- IrGaO4 [I41md]: DFT (r2SCAN) (remark: doubtful) electron-phonon resistivity at 300 K 40.1 μΩ-cm
- ZrNbN2 [Pmmn]: PET-MAD-S 1.6 (machine-learned potential) ΔHf -1.55 eV/atom
- Co3Si [P63/mmc]: PET-MAD-S 1.6 (machine-learned potential) V/N 10.1 Å³/atom
- CaZrN2 [R-3m], +1% (0001) biaxial strain, out-of-plane dimension fixed: HSEsol calculated band gap 1.38 eV
- ordered In0.25Al0.75As [P-43m], +1.6% [001] uniaxial strain, lateral dimensions fixed: DD-r2SCANH calculated min. direct gap 2.199 eV
- Ca2HfZrP4 [P2/m]: DFT (r2SCAN) V/N 21.1 Å³/atom
- In4AlP5 [Imm2]: PET-OMat-S (machine-learned potential) VRH shear modulus G 34.03 GPa, E_Hill 86.49 GPa, maximum zone-centre vibrational frequency of the computational cell 403.0 cm^-1, Poisson's ratio from the Hill-averaged bulk and shear moduli 0.271, empirical Vickers hardness estimate 5.139 GPa, polycrystalline P-wave velocity 5.058 km s⁻¹
- Hf3Cu2Zn [P4/mmm]: DFT-PBEsol net magnetization 0.12 Bohr magnetons per atom